Computed values

crystal; symmetry; method; largest local d moment surviving at long times in the paramagnet [Bohr magnetons]; largest instantaneous d-shell moment m_inst [Bohr magnetons]; quasiparticle mass enhancement 1/Z
Pd₃Mo; Pmmn, No. 59; PBEsol+DMFT; 0.312; 1.884; 1.199